Calculated properties

Compound  Space group  Theory  Remark  Result
Ag2ZnGa  I-4m2  r2SCAN  -  DOS near EF (about ±0.2 eV) 0.293 states/eV per atom; mean carrier speed at the Fermi energy 9.456 10⁵ m/s; intraband plasma frequency ωp (isotropic average) 7.181 eV; in-plane Drude plasma frequency 7.859 eV; Drude plasma frequency for light polarized along c 5.584 eV; orientationally averaged ρλ figure of merit 10.92 10⁻¹⁶ Ω m²
Ta3Sn  Cmmm  PBEsol  -  c-axis length 3.693 angstrom; volumetric mass density 15.11 g/cm3; average nearest-neighbor distance 2.886 angstrom; average distance from Sn to its 12 nearest neighbors 2.970 angstrom
Al3B2As5  R3m  PBEsol  without LO-TO splitting  highest optical phonon frequency at Γ 632 cm-1
MgNi  P4/mmm  SOGGA11  -  cell volume per atom 15.2 Å3/atom
MgCd2WN4  I-42m  r2SCAN  -  volumetric mass density 6.984 g/cm3; average nearest-neighbor distance 2.002 angstrom; unit-cell edge length a 4.835 angstrom; c-axis length 9.946 angstrom; mean bond length between the Cd site and its 4 nearest neighbours 2.249 angstrom
ZnTl2Se4  I-4  r2SCAN  without LO-TO splitting  highest optical phonon frequency at Γ 208 cm-1
YSi  P21/m  HSE12s  -  cell volume per atom 21.5 Å3/atom
TiZrSn2As2  P4mm  PET-MAD-S 1.6 (machine-learned potential)  without LO-TO splitting  highest optical phonon frequency at Γ 231 cm-1